First-principles data

When parallel-stacked 4-layer WS2 with an AbA BcB AbA BcB sequence (stacking listed bottom to top, anions in uppercase, symmetric dual-gate doping, electronic temperature 300 K, fixed atomic positions) is calculated with rev-vdW-DF2 with spin-orbit coupling (remark: not checked against measurements), the share of the carriers on layer 3 from the bottom with 1×10¹³ holes per cm² is 0.35, the share of the carriers on layer 4 from the bottom with 1×10¹³ holes per cm² is 0.12, the share of the carriers on layer 1 from the bottom with 0.3×10¹³ holes per cm² is 0.11, the share of the carriers on layer 2 from the bottom with 0.3×10¹³ holes per cm² is 0.43, the share of the carriers on layer 3 from the bottom with 0.3×10¹³ holes per cm² is 0.36 and the share of the carriers on layer 4 from the bottom with 0.3×10¹³ holes per cm² is 0.10.
When the (221) surface of titanium nitride (TiN) (Fm-3m) (unreconstructed stepped surface with N-terminated (111) terraces, edge termination favoured by PBEsol at midpoint chemical potentials, minimum coordination number 3 (on N), N-deficient by 0.67 atoms per period vs. bulk and terraces) is calculated with r2SCAN+rVV10 on rescaled PBEsol geometries (remark: not checked against measurements), the surface energy (chemical potentials midway between the pure elements' limits) is 3.28 J/m².